DFT results

A15 AuV₃, Fe substitutional on Au, 1/8 substitution by rev-vdW-DF2 (remark: doubtful: it includes the strain energy of another functional's geometry) -> substitutional energy -0.6 eV
211 MAX phase AlV₂C, Cu substitutional on vanadium, 1/16 substitution by DFT-r2SCAN -> substitutional energy 2.6 eV
La2Sc3 (space group R-3m), Zr substituting for Sc (next to 3 La and 9 Sc), 1 in 21 by DFT-HSE06 (remark: doubtful: it includes the strain energy of another functional's geometry) -> substitutional energy 0.2 eV
GeSi7 (space group Pmma), Al substituting for Si (site 4 of 5), 1 in 28 by TM (remark: doubtful: it includes the strain energy of another functional's geometry) -> substitutional energy 1.0 eV
CuZn (space group R-3m), Hf substituting for Zn, under +1.5% of biaxial strain in the (111) plane, 1 in 16 by PET-MAD-S 1.6 (machine-learned potential) -> substitutional energy 0.6 eV
SnZn₂SiN₄ (space group Pmn2₁, No. 31), Ga substitutional on Si, 1/4 substitution by SevenNet-0 (machine-learned potential) -> substitutional energy 3.0 eV
Hf₃S₃Se₂Te (space group P3m1, No. 156), As substitutional on Te, 1/4 substitution by DFT (LDA) (remark: doubtful: it includes the strain energy of another functional's geometry) -> substitutional energy 0.8 eV
AlAgO₂ (space group Pna2₁, No. 33), Cd substitutional on Ag, 1/8 substitution by DFT (LDA) (remark: doubtful: it includes the strain energy of another functional's geometry) -> substitutional energy -0.9 eV